Calculated properties

1. Pt-for-Au substitution at the interface of an Au(001) film on β-phase Ga2O3(100), 2.83×10¹⁴ atoms/cm²: hybrid DFT (HSE06) (remark: an idealized interface; the same calculation in r2SCAN failed its lab check on Si and Ge) n-type Schottky barrier height 0.47 eV, valence-band Schottky barrier 3.71 eV
2. Ni2In3(0001)/trigonal silicon nitride (10-10): r2SCAN+rVV10 (remark: this method failed a lab check: work of separation) work of separation W_sep 1.85 J/m^2
3. InxGa1−xSb (x = 0.3125)/InAs1−xSbx (x = 0.375) heterostructure (substrate: GaSb(001)): HSE06 + SOC (remark: a layer has next to no gap) band offset CBM(InAs0.625Sb0.375) − CBM(In0.3125Ga0.6875Sb) -0.641 eV, band offset VBM(In0.3125Ga0.6875Sb) − VBM(InAs0.625Sb0.375) 0.311 eV, calculated band gap Eg of In0.3125Ga0.6875Sb 0.351 eV, calculated band gap Eg of InAs0.625Sb0.375 0.022 eV
4. monolayer tin monoxide supported on palladium ditelluride: r2SCAN+rVV10 with HSE06 band edges (remark: this method failed a lab check: a barrier's change between two contacts, against spectra) φBn 2.157 eV, φBp 1.831 eV
5. Mg on ZnO(000-1): r2SCAN with HSE06 band edges (remark: this method failed its lab check) φBn -0.32 eV, φBp 2.82 eV
6. amorphous Ba2Ta2O7 on GaN: dielectric-dependent PBE0 (remark: a learned potential made the glass) calculated Eg (insulator) 6.218 eV
7. vanadium on H-terminated diamond(110): DFT (r2SCAN) interfacial energy γ 1.73 J/m^2
8. AlGaN2(100) [wurtzite (11-20)]/InGaN2(010) [wurtzite (10-10)]: r2SCAN+rVV10 work of separation W_sep 2.05 J/m^2, minimum interfacial distance 1.55 Å, interfacial dipole energy -0.27 eV
9. cubic carbon(110)/tin niobate (100): r2SCAN+rVV10 minimum interfacial distance 2.26 Å
10. Fm-3m HfO2(111) on Fm-3m Rb2TeCl6(111): r2SCAN+rVV10 with HSE06 band edges band offset VBM(HfO2) − VBM(Rb2TeCl6) -0.41 eV, band offset CBM(HfO2) − CBM(Rb2TeCl6) 1.95 eV
11. niobium pentoxide (110) (B-type pentoxide structure) with a tin(100) overlayer: r2SCAN+rVV10 with HSE06 band edges φBn 1.00 eV
12. copper monotelluride on β-Ga2O3(100): DFT (r2SCAN) interfacial energy γ 1.33 J/m^2
13. calcium(111)/CaCd2P2(0001): r2SCAN+rVV10 minimum interfacial distance 2.71 Å, interfacial dipole energy -0.64 eV
14. magnesium dititanate (001) with a titanium disilicide (111) [Fddd] overlayer: r2SCAN+rVV10 with HSE06 band edges (remark: this method failed a lab check: a barrier's change between two metals on one substrate) φBn 0.50 eV, φBp 3.95 eV
15. F-43m GaN(110) on F-43m ScNiBi(110): r2SCAN+rVV10 work of separation W_sep 1.97 J/m^2, minimum interfacial distance 2.04 Å, interfacial dipole energy 0.48 eV
16. C in place of Si at the interface of ZrSi2(010) on Si(001), 1.69×10¹⁴ per cm²: hybrid DFT (HSE06) (remark: another sort of site lies lower; a lone dopant may differ; an idealized interface; the same calculation in r2SCAN failed its lab check) electron Schottky barrier height shift, doped minus undoped 0.13 eV